Within evGW@r2SCAN, 2H-WSe2 ((0001) in-plane biaxial strain of +4.5%) is found to have a calculated smallest direct gap of 1.540 eV. As measured, unstrained WSe2 (2H, P63/mmc) has a smallest direct gap of 1.73 eV. Within GGA-PBEsol, Mg2NiAu3 in R-3m is found to have a volume of 17.2 Å³/atom. MgHfPtZn in F-43m, No. 216 ((001) in-plane biaxial strain of -0.75%) was studied in HSE12s, where its calculated band gap equals 0.00 eV. LiYAuIn in F-43m, No. 216 was studied in GGA-PBEsol, where its longitudinal speed of sound in a polycrystal equals 4.099 km/s, its transverse speed of sound in a polycrystal equals 2.327 km/s and its elastic Debye temperature equals 287.1 K. Within GGA-PBEsol, Ni6Ge2Si in P-62m (+2% biaxial strain in the (0001) plane) is found to have a calculated band gap of 0.00 eV. Within MACE-MPA-0 (machine-learned potential), Mg3Hf2TiIr3Al3 in Imm2 (-0.75% biaxial strain in the (001) plane) is found to have an energy relative to the unstrained cell of 0.554 meV/atom and a mean in-plane stress, positive in tension of -0.740 GPa. Within HSE06, Nb8Ag in I4/mmm, No. 139 is found to have a calculated band gap of 0.00 eV. Within MACE-MPA-0 (machine-learned potential), Hg2Mg3ZnS6 in Cm, No. 8 is found to have a transverse speed of sound in a polycrystal of 2.109 km/s and an elastic Debye temperature of 244.9 K. InSbS3 in Cmc21, No. 36 was studied in LDA, where its volume equals 22.6 Å³/atom. Within HSE06, CrRh in Pmma, No. 51 (under 2 GPa pressure) is found to have a volume of 12.2 Å³/atom. Within GGA-PBEsol, ordered Mg0.25Cd0.5Hg0.25Te in I-42m, No. 121 is found to have a mean electron mass of 0.07 m_e. HfSnSe2Te2 in P-3m1 (-1.2% uniaxial strain along [0001]) was studied in OFR2, where its density of states within about 0.2 eV of the Fermi level equals 0.147 states/eV per atom.